Simulation summary

r²SCAN run on monoclinic Hg1 O3 V1 [C2/m, No. 12] finished: ε_∞ = 5.60
r²SCAN run on BeCdSi2As4 [Pc] finished: ε_∞ = 10.42
r²SCAN run on BaTi2SnO6 [R3m] finished: ε_∞ = 6.04, frequency of the lowest-lying optic mode at the zone centre = 63 cm⁻¹, wavenumber of the highest vibrational mode at the Brillouin zone center with TO–LO splitting = 809 cm⁻¹, average frequency ω_avg of the polar lattice vibrations = 73 cm⁻¹
r²SCAN run on monoclinic Mg2 N3 V1 [Cc, No. 9] finished: ε_∞ = 6.21, frequency of the lowest-lying optic mode at the zone centre = 162 cm⁻¹, wavenumber of the highest vibrational mode at the Brillouin zone center with TO–LO splitting = 919 cm⁻¹, average frequency ω_avg of the polar lattice vibrations = 363 cm⁻¹
r²SCAN run on tetragonal Au2 Na1 P1 [I4_1/amd, No. 141] finished: ε_∞ = 9.76
r²SCAN run on AgRhS2 [C2/m] finished: ε_∞ = 14.51, frequency of the lowest-lying optic mode at the zone centre = 33 cm⁻¹, wavenumber of the highest vibrational mode at the Brillouin zone center with TO–LO splitting = 372 cm⁻¹
r²SCAN run on NbSe2I2 [P-1] finished: ε_∞ = 6.81
r²SCAN run on monoclinic Hg3 O10 Se1 Te2 [P2_1, No. 4] finished: ε_∞ = 4.64
r²SCAN run on monoclinic Li2 O13 Si6 [Cc, No. 9] finished: ε_∞ = 2.22
r²SCAN run on rhombohedral Li2 N3 Sc1 Zr1 [R3m, No. 160] finished: ε_∞ = 7.41, frequency of the lowest-lying optic mode at the zone centre = 127 cm⁻¹, wavenumber of the highest vibrational mode at the Brillouin zone center with TO–LO splitting = 693 cm⁻¹, frequency of the softest polar mode = 127 cm⁻¹, zero-frequency birefringence = 2.73
r²SCAN run on AgAuH2S2 [P2/c] finished: ε_∞ = 4.93
r²SCAN run on alarsite (aluminum orthoarsenate) finished: ε_∞ = 2.57, minimum optical vibrational frequency = 49 cm⁻¹, wavenumber of the highest vibrational mode at the Brillouin zone center with TO–LO splitting = 1042 cm⁻¹, negative-permittivity bandwidth in the 770–1250 cm⁻¹ range = 101 cm⁻¹
r²SCAN run on Pb2PoSe [R-3m] finished: ε_∞ = 24.57
r²SCAN run on trigonal bismuth sesquioxide (Bi2O3) [P-3m1, No. 164] finished: ε_∞ = 7.67, minimum optical vibrational frequency = -62 cm⁻¹, wavenumber of the highest vibrational mode at the Brillouin zone center with TO–LO splitting = 509 cm⁻¹
r²SCAN run on β-uranyl sulphate finished: ε_∞ = 3.24, minimum optical vibrational frequency = 29 cm⁻¹, wavenumber of the highest vibrational mode at the Brillouin zone center with TO–LO splitting = 1241 cm⁻¹, negative-permittivity bandwidth in the 770–1250 cm⁻¹ range = 40 cm⁻¹
r²SCAN run on rhombohedral lithium aluminum hexafluoride (Li3AlF6) [R-3, No. 148] finished: ε_∞ = 1.92, minimum optical vibrational frequency = 160 cm⁻¹, wavenumber of the highest vibrational mode at the Brillouin zone center with TO–LO splitting = 728 cm⁻¹, 1/ε_∞ − 1/ε_0 = 0.387
r²SCAN run on Na4HgSb2 [R-3m] finished: ε_∞ = 6.30
r²SCAN run on As2Te2Se [R-3m] finished: ε_∞ = 32.90
r²SCAN run on wurtzite magnesium telluride [P6_3mc, No. 186] finished: ε_∞ = 4.95
r²SCAN run on rhombohedral Bi1 Cl6 Cu1 Li2 [R3, No. 146] finished: ε_∞ = 3.85
GGA-PBEsol run on trigonal F3 Li1 Na2 [P-3m1, No. 164] finished: ε_∞ = 1.95, frequency of the lowest-lying optic mode at the zone centre = 130 cm⁻¹, wavenumber of the highest vibrational mode at the Brillouin zone center with TO–LO splitting = 542 cm⁻¹, vibrational frequency of lithium moving in phase with its own copies = 313 cm⁻¹
r²SCAN run on tetragonal B5 C1 Rb1 [P4/nmm, No. 129] finished: ε_∞ = 5.94, frequency of the lowest-lying optic mode at the zone centre = 143 cm⁻¹, wavenumber of the highest vibrational mode at the Brillouin zone center with TO–LO splitting = 1188 cm⁻¹
r²SCAN run on monoclinic Be7 N6 Si1 [Cm, No. 8] finished: ε_∞ = 4.40, minimum optical vibrational frequency = 158 cm⁻¹, wavenumber of the highest vibrational mode at the Brillouin zone center with TO–LO splitting = 1129 cm⁻¹, negative-permittivity bandwidth in the 770–1250 cm⁻¹ range = 125 cm⁻¹
r²SCAN run on triclinic F6 Hg1 K1 Sn1 [P-1, No. 2] finished: ε_∞ = 2.47, frequency of the lowest-lying optic mode at the zone centre = 24 cm⁻¹, wavenumber of the highest vibrational mode at the Brillouin zone center with TO–LO splitting = 599 cm⁻¹